Calculated properties

Calculations on an O atom (bonded to 1 In, 1 Ga and 2 Zn; to 1 In, 1 Ga and 1 Zn without the defect; 3.09 Å from the defect) at interstitial H (charge -1; as H on metal; nearest metals Ga at 1.6 Å, In at 2.6 Å, Zn at 2.7 Å, In at 3.4 Å and Ga at 3.6 Å) in low-density amorphous structure of InGaZnO4 at 4.75 grams per cubic centimetre with LAK on r2SCAN geometries (remark: such values missed their lab check; a learned potential made the glass; usually not the lowest form at this charge) yield a quadrupole coupling C_Q of ¹⁷O of 2.76 MHz.
With r2SCAN+rVV10//rev-vdW-DF2, we obtain for SiH3CH3 adsorbed on Si-terminated IrSi(011) (axes b < a < c) precovered with 3.2 (Cp) per nm² (simulation cell of 1.57 nm² in the surface plane) (remark: the same calculation in rev-vdW-DF2 missed its lab check on clean surfaces; it may split as it lands; the clean surface's cell may differ in width) a change in adsorption energy from the clean surface (positive if weaker) of 0.17 eV.
With r2SCAN+rVV10, we obtain for Y-doped 180° (010) domain wall (Y on the Hf site) in the polar orthorhombic Pca2_1 phase of HfO2 (with the tetragonal pattern kept and the polar layers in register, at -1% biaxial strain across the polar axis, charge -1, defect at (0, 0, 0) of the non-polar parent's cell, one defect per 53 Å² of wall, wall moving with oxygen staying in its cation tetrahedron) (remark: not checked against measurements; uncorrected for its images' field, which can attract the wall) a highest overall climb for the wall to pass the defect (easier direction) of 0.445 eV and a highest overall climb for the wall to pass the defect (harder direction) of 0.521 eV.
Calculations on the gas-phase dissociative electron attachment e⁻ + Si(OH)(OtBu) → Si(OtBu) + OH⁻ with r2SCAN-D4//ωB97X-D3(BJ) (remark: not checked against measurements) yield a thermochemical threshold energy at 0 K of 3.53 eV.
Calculations on CF3CHCHC(CF3)O adspecies on the Al termination of CuAl2(001) (theta phase) with rev-vdW-DF2 (remark: this method missed its lab check) yield an adsorption energy (negative if bound) of -3.29 eV and a formation energy (against H2O(g), CH4(g), HF(g) and H2(g)) of 6.32 eV.
With rev-vdW-DF2, we obtain for the reaction Mo(EtCp)* + O* → Mo* + cyclo[C(CH2CH3)(O)CHCHCHCH]* on Mo(110) (remark: this method puts whole depositions too far uphill) a reaction energy (each species adsorbed separately) of 1.54 eV.
Calculations on antipolar Pbca-ZrO2 with 6.25% of the host cations replaced by manganese and 3.12% of the oxygen sites left vacant to compensate (zero external stress, random alloy modelled by one Zr30Mn2O62 SQS) with DFT (PBEsol) (remark: not checked against measurements) yield an energy relative to the polar Pca21 phase of -8.3 meV per formula unit.
Calculations on the gas-phase electron-impact dissociative ionization e + GeH2(NH2)2 → GeH2(NH2)⁺ + NH2 + 2e with r2SCAN-D4//ωB97X-D3(BJ) (remark: not checked against measurements) yield a thermochemical threshold energy at 0 K of 10.29 eV.
With r2SCAN on HSE06 geometries, we obtain for N on Si's site next to interstitial O in diamond cubic Si (Fd-3m) (charge 0, spin 1/2, about C1 symmetry, nucleus: N with 3 Si at 1.79 to 1.85 Å, part of the defect, 3.21 Å from the atom with the most spin) a quadrupole coupling eQVzz/h of ¹⁴N of -2.74 MHz and a net spin on the atom (in its Voronoi cell) of 0.056 electrons.
With r2SCAN-D4//PBE0-D3(BJ), we obtain for gaseous RhF3 an energy of the broken-symmetry singlet relative to the triplet of 35.4 kJ/mol.
Calculations on one Zn atom on defect-free freestanding single-layer 1T-SnS2 with RPBE on r2SCAN+rVV10 geometries (remark: the same calculation in r2SCAN+rVV10 missed its lab check) yield a binding energy (at its deepest site, against the free atom, positive if bound) of 0.36 eV.
With rev-vdW-DF2//r2SCAN+rVV10, we obtain for the reaction SiH4(g) + H* → SiH3* + H2(g) (exchange with a surface group; the molecule's H atom bonds to the surface group's H atom, and the rest of the molecule stays on the surface) at a surface Al atom on H-covered AlN(0001) surface (75% H coverage of the top-layer atoms, lateral cell area 1.00 nm²) (remark: not checked against measurements) an adsorption energy before reaction (negative if bound) of -0.84 eV, a reaction energy (from the separated reactants to the separated products) of -0.39 eV, a reaction energy (from the separated reactants to the adsorbed products, before desorption) of -0.73 eV and a desorption energy of the gaseous product of 0.34 eV.